First-principles data

crystal & symmetry & method & bulk modulus [GPa] \\
\hline
B$_{46}$C$_{13}$ & P1 & DFT (r2SCAN) & 251 \\
CaFe$_{2}$Si$_{2}$ & I4/mmm & DFT (r2SCAN) & 93 \\
ordered BaTa$_{2}$Se$_{1.5}$S$_{2.5}$ & Pmc2$_{1}$ & r2SCAN+rVV10 & 79 \\
MgAgAs & Pnma & r2SCAN+rVV10 & 78 \\